With r2SCAN ΔSCF on r2SCAN+rVV10 geometries, we obtain for a C atom (bonded to H, 2 C and Ru; one of 4 alike) of intact adsorbed Ru(EtCp)2 on bare, unpassivated (001) surface of the monoclinic polymorph of HfO₂ (surface coverage 0.95 nm⁻²) (remark: its lab check passed, but had no case like this; the surface is metastable, as it has a lower form; partly dissociated, with a bond stretched by over 18%; a bond of the surface opens) an E_B(C 1s) (adsorbate-free surface E_vac = 0, calibrated to one experimental line) of 290.33 eV.
With B2GP-PLYP-D3(BJ)//ωB97X-D3(BJ), we obtain for the gas-phase dissociative electron attachment e⁻ + YH(OiPr)2 → Y(OiPr)2 + H⁻ (remark: not checked against measurements) a minimum energy thermochemically required for the reaction at 0 K of 2.28 eV.
With DFT-r2SCAN, we obtain for an Li atom dissolved interstitially in amorphous HfSiO₄ (total cell charge +1, mean over cells of the lowest-energy site) (remark: a learned potential made the glass) a net atomic charge of Li from Bader analysis of 0.93 e and a M_tot of 0.0 μ_B.
Calculations on gaseous Mo(iPr)F5 (name: pentafluoro(isopropyl)molybdenum) with binary-encounter-Bethe (BEB) theory on G0W0 levels//ωB97X-D3(BJ) (remark: not checked against measurements) yield a Maxwellian electron-impact ionization rate coefficient at T_e = 2 eV of 1.2e-16 m³/s, a Maxwellian electron-impact ionization rate coefficient at T_e = 3 eV of 1.5e-15 m³/s, a Maxwellian electron-impact ionization rate coefficient at T_e = 5 eV of 1.4e-14 m³/s and a Maxwellian electron-impact ionization rate coefficient at T_e = 10 eV of 9.3e-14 m³/s.
With DD-PBE0 on HSE06 geometries, we obtain for the (Si_N + Ti_Si) complex in β-Si₃N₄ in #176 (charge +3, spin 1, on the N site with 3 Si at a mean 1.74 Å, about Cs symmetry, nucleus: Si with 4 N at 1.70 to 1.76 Å, 2.8 Å from the atom with the most spin) (remark: the isotropic part lacks core polarization) an isotropic ²⁹Si hyperfine parameter A_iso of -1.39 MHz and an axial component b of the ²⁹Si hyperfine tensor (A∥ = a + 2b) of -0.56 MHz.
With rev-vdW-DF2 on r2SCAN+rVV10 geometries, we obtain for the reaction Zn-O + NH3 → Zn-NH2 + H-O of one molecule with one Zn-O bond in vitreous InGaZnO₄ (one 1.97-Å bond chosen as typical, the Zn under attack bonded to 5 O, the departing O to 1 Ga, 1 Zn and 1 In at 99° and 126° to that bond) (remark: barely checked against measurements; a learned potential made the glass; other bonds change too; probably about 0.2 eV too low, to judge by coupled cluster on molecules; the search is unsure in glasses with a metal; the attacked bond doesn't fully break) an E_TS (vs. free gas + empty glass) of 2.43 eV.
Calculations on the vapor-phase conversion of Ga(C₂H₅)₃ and GeH₄ into GaH(C₂H₅)₂ and GeH₃CH₂CH₃ by exchange of ligands with transition-state theory with Eckart tunneling on PBE0-D3(BJ)//ωB97X-D3(BJ) (remark: not checked against measurements) yield a log10 of the high-pressure-limit rate constant (cm³ molecule⁻¹ s⁻¹) at 100 °C of -31.0, a log10 of the high-pressure-limit rate constant (cm³ molecule⁻¹ s⁻¹) at 200 °C of -27.4, a log10 of the high-pressure-limit rate constant (cm³ molecule⁻¹ s⁻¹) at 300 °C of -25.0 and a log10 of the high-pressure-limit rate constant (cm³ molecule⁻¹ s⁻¹) at 400 °C of -23.3.
With r2SCAN+rVV10, we obtain for monoclinic P21/c HfO₂ co-doped with Mg (6.25%) and Nb (12.5%) on the cation sublattice (stress-free, Hf₂₆Nb₄Mg₂O₆₄ SQS supercell, one configuration) (remark: not checked against measurements) a bulk modulus (Voigt–Reuss–Hill average) of 183 GPa and an isotropic aggregate shear modulus, (G_V + G_R)/2 of 99 GPa.
With HSE06 on r2SCAN geometries, we obtain for an O atom (bonded to 2 In and 1 Ga; 2.45 Å from the defect) (the higher in coupling of 2 such) at interstitial H (charge -1; as H on metal; nearest metals Ga at 1.6 Å, In at 2.1 Å, Ga at 3.0 Å, Ga at 3.1 Å and Ga at 3.4 Å) in amorphous In-Ga oxide (In:Ga = 2:1) (remark: such values missed their lab check; a learned potential made the glass; usually not the lowest form at this charge) a ¹⁷O QCC (C_Q) of 5.73 MHz.
With r2SCAN+rVV10//rev-vdW-DF2, we obtain for the reaction CHCHCC* → CHCC* + CH* on Si/Ti-terminated Ti5Si3(0001) (remark: the same calculation in rev-vdW-DF2 missed its lab check; run without spin, with rev-vdW-DF2's change with spin added; the program warned about an electronic state; a much lower path may exist) an E_TS − E_IS, with the adsorbed reactant as initial state of 1.62 eV.
With DFT-r2SCAN, we obtain for a Zn atom (bonded to 4 O; 3.84 Å from the defect) at interstitial H (charge +1; as a hydroxyl; nearest metals Zn at 2.4 Å, Zn at 2.4 Å, Zn at 2.5 Å, Zn at 2.8 Å and Zn at 2.8 Å) in amorphous oxide of In and Zn in the atomic ratio 1:5 (remark: such values missed their lab check; a learned potential made the glass) a nuclear quadrupole coupling constant C_Q of ⁶⁷Zn of -11.8 MHz and a quadrupolar asymmetry of 0.74.
Calculations on an isolated Mg adatom on F-passivated Si(111) with one F per top-layer Si atom with transition-state theory on r2SCAN+rVV10 (remark: this method missed its lab check on barriers; an idealized termination) yield a per-path rate constant for hopping in the lowest-barrier direction at 25 °C of 6.9e+08 s⁻¹, a per-path rate constant for hopping in the lowest-barrier direction at 100 °C of 4e+09 s⁻¹, a per-path rate constant for hopping in the lowest-barrier direction at 250 °C of 3e+10 s⁻¹ and a per-path rate constant for hopping in the lowest-barrier direction at 400 °C of 9.2e+10 s⁻¹.
Calculations on the reaction O-H* + O-La(OH)2* → (O)2La(OH)* + H2O (condensation; following O-H* + LaCp3 → O-La(C5H5)2* + CpH and then O-La(C5H5)2* + H2O → O-La(C5H5)(OH)* + CpH and then O-La(C5H5)(OH)* + H2O → O-La(OH)2* + CpH; the grafted La is bonded to one O and two OH of the surface) on hydroxylated h-La₂O₃(0001) with 10.0 OH/nm² (1.20 nm² surface cell) with transition-state theory on ωB97M-V//r2SCAN+rVV10 (remark: not checked against measurements; the products lie above the transition state) yield a log10 k (k in s⁻¹) at 100 °C of 1.1, a log10 k (k in s⁻¹) at 200 °C of 3.3, a log10 k (k in s⁻¹) at 300 °C of 4.6 and a log10 k (k in s⁻¹) at 400 °C of 5.6.
With PBEsol on HSE06 geometries, we obtain for Co_Hf in ordered Hf₀.₅Zr₀.₅O₂ in #7 (polar orthorhombic phase, Hf and Zr in alternate (001) planes, charge 0, spin 5/2, about C1 symmetry, nucleus: Zr with 7 O at 2.05 to 2.29 Å, 3.65 Å from the atom with the most spin) (remark: not checked against measurements; a lower, rearranged state exists) a C_Q(⁹¹Zr) of 20.5 MHz.
Calculations on Ga on Al's site next to Mg on Al's site in θ-Al2O3 in C2/m (charge +1, spin 1, on the Al site with 4 O at a mean 1.77 Å and the Al site with 6 O at a mean 1.93 Å, about C1 symmetry, nucleus: Mg with 6 O at 1.94 to 2.12 Å, part of the defect, 2.12 Å from the atom with the most spin) with DD-PBE0 on HSE06 geometries (remark: the isotropic part lacks core polarization) yield a ²⁵Mg isotropic hyperfine coupling constant of 1.90 MHz and a ²⁵Mg axial hyperfine parameter b (A∥ = a + 2b) of 0.14 MHz.
With r2SCAN on HSE06 geometries, we obtain for the (F_O + Hᵢ) complex in α-quartz GeO₂ in #152 (charge +1, spin 1/2, about C1 symmetry, nucleus: F with 1 Ge at 1.72 Å, part of the defect, 3.08 Å from the atom with the most spin) (remark: this charge is never the stable one; in a test radical the isotropic part was over 25% off the all-electron value) an a_iso(¹⁹F) of 7.59 MHz and an axial component b of the fluorine-19 hyperfine interaction (A∥ = a_iso + 2b) of 1.25 MHz.
Calculations on Si–N bond scission by N(CH₃)₄⁺/OH⁻ in water for the Si(NHSiH₃)(NH₂)₂-NHSiH₃ cluster model of silicon nitride (microsolvated by 3 additional H2O, c(preassociated etchant) = 1 mol/L, associative path) with r2SCAN-D4/SMD//B3LYP-D4 (remark: this method missed its lab check) yield a Gibbs free energy of the product complex relative to the separated reactants at 25 °C of -34.3 kJ mol⁻¹.
With r2SCAN+rVV10, we obtain for a 6-layer stack of BN in Ab Bc Ca Ab Ca Ab stacking (stacking order: bottom → top, anions: uppercase) (remark: not checked against measurements) a layer-projected weight of the conduction band minimum (CBM) on layer 5 from the bottom of 12 % and a layer-projected weight of the conduction band minimum (CBM) on layer 6 from the bottom of 3 %.
Calculations on the reaction O-H* + InCl3 → O-InCl2* + HCl (first ligand exchange) on hydroxylated bixbyite In₂O₃(111) (3.4 bridging OH nm⁻²) (1.78 nm² surface cell) with transition-state theory on rev-vdW-DF2//r2SCAN+rVV10 (remark: r2SCAN+rVV10 missed its lab check on barriers; a barrierless path may exist; a higher saddle may lie on the way; the products lie above the transition state; the saddle may be that of another motion) yield a log10[k(100 °C)/s⁻¹], starting from the adsorbed state of -6.5, a log10[k(200 °C)/s⁻¹], starting from the adsorbed state of -2.3, a log10[k(300 °C)/s⁻¹], starting from the adsorbed state of 0.5 and a log10[k(400 °C)/s⁻¹], starting from the adsorbed state of 2.4.
With RPBE, we obtain for Ni at the (20-21)[1-210] symmetric tilt grain boundary in hcp Ru (1.39 solute atoms per nm²) (remark: the same calculation in r2SCAN missed its lab check) an impurity segregation energy at its preferred segregation site, relative to its preferred site in bulk ruthenium (negative if bound) of -0.37 eV.
With r2SCAN on r2SCAN+rVV10 geometries, we obtain for a free-standing (001) slab of antipolar orthorhombic (Pbca) Hf₀.₅Zr₀.₅O₂ with 6 cation layers (10.0 × 5.2 × 5.1 Å indexing cell, Hf,Zr alternating planes, bare, 2 Y_Hf with 1 V_O per 53 Å² cell, surface-cation-layer dopants) (remark: not checked against measurements; includes a lasting rearrangement of the host) an E_sol vs. Y₂O₃ (bixbyite, consumed) and HfO₂ (monoclinic, released) of -0.336 eV per Y and a ΔE_vac(doped) − ΔE_vac(undoped) with ΔE_vac taken as dopant-side face minus far face of -0.11 eV.
With binary-encounter-Bethe (BEB) theory on Hartree-Fock orbitals with an ωB97M-V threshold, we obtain for gaseous BCl2(hfac) (name: dichloro(hexafluoroacetylacetonato)borane) (remark: this method missed its lab check) a total electron-impact ionization cross section at the peak of 21.3 Å².
With r2SCAN+rVV10, we obtain for a free-standing (-111) film of 6 cation layers cut from monoclinic (P21/c) ZrO2 (bare, doped with 1 Al for Zr and 1 interstitial H per 44 Å² cell, dopants in the second cation layer) (remark: not checked against measurements) a layer-resolved mean bond-vector change on doping, cation layer 1 from the dopant side of 0.13 Å, a layer-resolved mean bond-vector change on doping, cation layer 2 from the dopant side of 0.24 Å, a layer-resolved mean bond-vector change on doping, cation layer 3 from the dopant side of 0.07 Å, a layer-resolved mean bond-vector change on doping, cation layer 4 from the dopant side of 0.04 Å, a layer-resolved mean bond-vector change on doping, cation layer 5 from the dopant side of 0.02 Å and a layer-resolved mean bond-vector change on doping, cation layer 6 from the dopant side of 0.01 Å.
With PBE0-D3(BJ)/SMD//B3LYP-D4, we obtain for the cleavage of the Si–N bond by aqueous F⁻ in the SiF₃-N(CH₃)SiH₃ cluster model of SiCN (with 3 extra explicit water molecules and 1 M etchant, via an associative route) (remark: this method missed its lab check) a Gibbs free energy of the fourth transition state (Si-N bond cleavage) relative to the separated reactants at 25 °C of -26.2 kJ mol⁻¹ and a Gibbs free energy of the product complex relative to the separated reactants at 25 °C of -50.4 kJ mol⁻¹.
With DFT-HSE06, we obtain for S on O's site in rutile SnO2 in P42/mnm (net spin 0 μB at charge +2 and 1 μB at charge +1, in a metastable form at charge +2) (remark: one charge is never the lowest (negative U); a lower electronic state was found; one vibration describes it poorly; such values missed their lab check) a S (q = +2, from the q = +1 geometry) of 34, a ħΩ (charge +2, +2/+1 configuration coordinate) of 61 meV and a ħΩ (charge +1, +2/+1 configuration coordinate) of 29 meV.
With ωB97M-V//ωB97X-D3(BJ), we obtain for the reactant complex of the gas-phase ligand exchange Pt(acac)2 + Al(CH3)2Cl → Pt(acac)Cl + Al(acac)(CH3)2 (singlet; acac: acetylacetonate) (remark: not checked against measurements) a H_rel (298 K, separated reactants as zero) of -86.8 kJ mol⁻¹.
Calculations on the recoil ejection of ZnCl from the surface of wurtzite ZnO(10-10), initially bare, with O replaced by 2 Cl at 1.5 per nm² (6.541 eV outward normal kick, whole ZnCl moiety with shared ligands, anchored by 2 Zn-O, 1 Zn-Cl and 2 Cl-Zn bonds, Zn 2.85 Å below the highest atom, 1.34 nm² cell, 0 K, 1 trajectory) with r2SCAN molecular dynamics yield a potential energy change at 165.17 fs of 4.35 eV, a potential energy change at 207.17 fs of 4.63 eV and a potential energy change at 264.17 fs of 4.52 eV.
With HSE06 + one-dimensional multiphonon theory, we obtain for the (Al_Ge + Ga_Ge) complex in Ge (total magnetic moment 1 μB for q = -1 and 0 μB for q = -2) (remark: the pair isn't bound at some charges; the carrier changes its orbital on the way; from an extrapolated curve; other routes probably dominate; such values missed their lab check badly, and real capture can be far faster) a direct multiphonon-emission cross section for conduction-band electron capture at 300 K, q = -1 of 5.8e-19 cm², a direct multiphonon-emission cross section for conduction-band electron capture at 150 K, q = -1 of 1.1e-20 cm², a direct multiphonon-emission cross section for conduction-band electron capture at 450 K, q = -1 of 3.2e-18 cm², a nonradiative electron capture coefficient at 300 K, direct multiphonon emission, for a center initially in charge state -1 of 1.5e-11 cm³/s and an activation energy of the electron capture cross-section near 300 K, charge state -1 of 0.13 eV.
With PBEsol on rescaled r2SCAN geometries, we obtain for an unsupported 0.22-nm-thick nanosheet with (110) faces, made of Ru₂Al₃ in #139 (1 monolayer, 300 K, transport along [1-10]) (remark: not checked against measurements) a ballistic Landauer conductance per width of 3.89 G₀/nm, a ballistic electrical conductance divided by cross-section area of 1.39 ×10¹⁵ S/m², a ballistic conductance per unit area relative to bulk of 2.68, a conductivity ratio σ/σ_bulk assuming equal, constant relaxation times of 2.99 and a proportion of the ballistic conductance G_bal in the spin channel with the higher transmission of 50 %.
With PBEsol at r2SCAN's lattice, we obtain for the (Ca_Y + Hᵢ) complex in C-type Y₂O₃ (charge 0, C1 symmetry, local vibrational mode: the 2nd highest of 3, a bend or wag of H across its bond to O) a harmonic wavenumber of 959 cm⁻¹.
Calculations on the (N_O + Ta_Zr) complex in baddeleyite (ZrO₂) (charge -1, spin 1/2, on the O site with 4 Zr at a mean 2.21 Å, about C1 symmetry, nucleus: O with 1 Ta at 2.13 Å and 3 Zr at 2.19 to 2.28 Å, 2.13 Å from the atom with the most spin) with DFT-HSE06 yield an isotropic ¹⁷O HFCC of 1.44 MHz, an anisotropic part b of the ¹⁷O hyperfine interaction (A∥ = a_iso + 2b) of -4.76 MHz, an eQV_zz/h at the ¹⁷O nucleus of -1.07 MHz, a η_EFG of 0.34, a Voronoi atomic spin population ρ of 0.051 electrons and a p-projected spin magnetization within the atom's PAW sphere of 0.011 electrons.
With ωB97M-V//ωB97X-D3(BJ), we obtain for an intermediate of the gas-phase silylation Ir(Me-amd)(CO)2 + Si2H6 → Ir(SiH3)(CO)2 + SiH3N(C(CH3)(NCH3))(CH3) (singlet, whose only reacting bonds are the old Ir-N and the new Ir-Si; Me-amd: N,N'-dimethylacetamidinate) (remark: not checked against measurements) a H_rel (298 K, separated reactants as zero) of -112.7 kJ mol⁻¹.